When the Au3Y(201) surface (space group Pmmn) is calculated with r2SCAN, the vacuum work function is 4.08 eV. When the As2Fe2Sr(103) surface (space group I4/mmm) is calculated with r2SCAN, the vacuum work function is 3.78 eV. When the B4C5Ta6(001) surface (space group C2/m) is calculated with r2SCAN, the vacuum work function is 6.49 eV. We ran r2SCAN on the AlN3Sc4(011) surface (space group Pmmn) and found that its vacuum work function is 3.19 eV. When the Ge3Ni11S2(001) surface (space group I4/mmm) is calculated with r2SCAN+rVV10, the vacuum work function is 5.31 eV. We ran r2SCAN on the AlGaTaZn(111) surface (space group Pmmm) and found that its vacuum work function is 4.56 eV. We ran r2SCAN on the (011) surface of Pd5Sb3 (space group C2/c) and found that its vacuum work function is 4.69 eV. We ran LDA on the (001) surface of SrCa2Be2ZnSi3 (space group Cmcm) and found that its vacuum work function is 1.92 eV. We ran r2SCAN on the (210) surface of PtHg (space group P4/mmm) and found that its vacuum work function is 4.64 eV. When the (111) surface of NaBa12Ag6 (space group Im-3) is calculated with r2SCAN, the vacuum work function is 2.44 eV. We ran r2SCAN on the CsCl-type IrY(211) surface and found that its vacuum work function is 3.21 eV. We ran PBEsol on the (001) surface of Hf2Zr2N5H (space group C2) and found that its vacuum work function is 2.05 eV.